| Formula | Space group | System | Theory | Remark | Surface energy [J/m²] |
|---|---|---|---|---|---|
| (10$\bar{1}$0)-oriented HfN surface | P6$_3$/mmc, No. 194 | film thickness 8.1 Å | PET-MAD-S 1.6 (machine-learned potential) | - | 2.46 |
| (11$\bar{2}$0)-oriented CdPb$_3$Te$_4$ surface | R$\bar{3}$m, No. 166 | film thickness 11.2 Å | r²SCAN | - | 0.32 |
| (11$\bar{2}$0)-oriented ordered Ba$_{0.5}$Sr$_{0.5}$O surface | P$\bar{6}$m2, No. 187 | film thickness 5.5 Å | GGA-PBEsol | - | 0.90 |
| (001)-oriented AlFe$_2$ surface | I4$_1$/amd, No. 141 | film thickness 16.7 Å | GAM | doubtful: it includes the strain energy of another functional's geometry | 2.39 |
| (11$\bar{2}$0)-oriented WTiN$_2$ surface | P3m1, No. 156 | film thickness 7.6 Å | optB88-vdW | doubtful: it includes the strain energy of another functional's geometry | 1.43 |
| (11$\bar{2}$0)-oriented GaNiLa surface | P6$_3$/mmc, No. 194 | film thickness 4.3 Å | r²SCAN | - | 1.16 |
| (100)-oriented ZnLiRbO$_2$ surface | I$\bar{4}$m2, No. 119 | film thickness 5.2 Å | HISS | doubtful: it includes the strain energy of another functional's geometry | 0.87 |
| (11$\bar{2}$0)-oriented ScYLa$_2$ surface | R3m, No. 160 | film thickness 7.0 Å | GGA-PBEsol | - | 1.00 |
| (100)-oriented Fe$_2$Na$_2$OSe$_2$ surface | I4/mmm, No. 139 | film thickness 8.0 Å | r²SCAN | - | 0.64 |
| Nb2RuCo3 | P63/mmc | (10-10) surface, 4.1 Å film | HSE | doubtful: it includes the strain energy of another functional's geometry | 2.27 |
| Hf6GaBi2 | P-62m | (10-10) surface, 13.1 Å film | SevenNet-l3i5 (machine-learned potential) | - | 0.80 |
| (11$\bar{2}$0)-oriented LaSF surface | P$\bar{6}$m2, No. 187 | film thickness 16.4 Å | r²SCAN | - | 0.95 |
| (001)-oriented Sc$_3$Se$_2$S$_2$ surface | C2/m, No. 12 | film thickness 19.1 Å | r²SCAN | - | 0.48 |
| (001)-oriented Sn$_2$AgAu surface | P2$_1$/m, No. 11 | film thickness 21.1 Å | vdW-DF | doubtful: it includes the strain energy of another functional's geometry | 0.48 |
| (110)-oriented Ru$_2$Lu$_3$Ge$_3$ surface | Cmcm, No. 63 | film thickness 7.8 Å | HSE | doubtful: it includes the strain energy of another functional's geometry | 1.88 |
| (010)-oriented Sn$_2$Ni surface | Pnma, No. 62 | film thickness 4.0 Å | GGA-PBEsol | - | 0.98 |